Computed values

compound  symmetry  case  functional  remark  result
SrScSn  -  (100)-oriented film, about 7 Å thick, orientation given in the ordered crystal's axes, with zirconium in place of the outermost scandium  DFT (r2SCAN)  -  DOS within ~0.2 eV of E_F 1.286 states/eV per atom
Ag2Te2S  C2/m  -  hybrid DFT (HSE06)  -  DOS within ~0.2 eV of E_F 0.351 states/eV per atom
AgCu3  P4/mmm  (110) surface, 9.5 Å film  r²SCAN+SOC  -  DOS within ~0.2 eV of E_F 0.294 states/eV per atom
YRh2Zn4  P42/mnm  (001) surface, 10.3 Å film  DFT-LDA  -  DOS within ~0.2 eV of E_F 0.442 states/eV per atom
CoPt2Ge4  #12  -  r²SCAN+rVV10  -  DOS within ~0.2 eV of E_F 0.309 states/eV per atom
ScMn2Al5 (100)  #139  film thickness 5.9 Å  DFT (PBEsol)  -  DOS within ~0.2 eV of E_F 0.725 states/eV per atom; largest atomic spin magnetic moment 3.053 μB
Sn2Ge3C (11-20)  #156  film thickness 5.9 Å  DFT (r2SCAN)  -  DOS within ~0.2 eV of E_F 0.442 states/eV per atom
Pd5BiSe2  #139  two-dimensional crystal, 3 monolayers  r²SCAN+D3(BJ)  -  DOS within ~0.2 eV of E_F 0.532 states/eV per atom
PdAu2Sn2Sb2 (010)  #12  film thickness 10.6 Å  DFT (r2SCAN)  -  DOS within ~0.2 eV of E_F 0.438 states/eV per atom
YScCu  P4/nmm  (101) surface, 11.1 Å film  DFT-LDA  -  DOS within ~0.2 eV of E_F 1.203 states/eV per atom
NiCu2Al3 (110)  #123  film thickness 10.4 Å  hybrid DFT (HSE06)  doubtful  DOS within ~0.2 eV of E_F 0.233 states/eV per atom
Sr4CaZn (110)  #123  film thickness 11.1 Å  DFT (PBEsol)  doubtful  DOS within ~0.2 eV of E_F 1.153 states/eV per atom
Ba2LaAg6  -  (10-10)-oriented film, film thickness ca. 7 Å, Miller–Bravais indices {11-20} in the hexagonal parent, Hg substitution at the outermost Ag positions  DFT (PBEsol)  doubtful  DOS within ~0.2 eV of E_F 0.911 states/eV per atom
V4W  R-3m  (10-11) surface, 10.6 Å film  DFT-LDA  -  DOS within ~0.2 eV of E_F 1.307 states/eV per atom
Ti5Ru4Rh (110)  #123  film thickness 6.5 Å  hybrid DFT (HSE06)  -  DOS within ~0.2 eV of E_F 0.520 states/eV per atom
Ru2Ni (001)  #63  film thickness 8.4 Å  DFT (PBEsol)  -  DOS within ~0.2 eV of E_F 1.081 states/eV per atom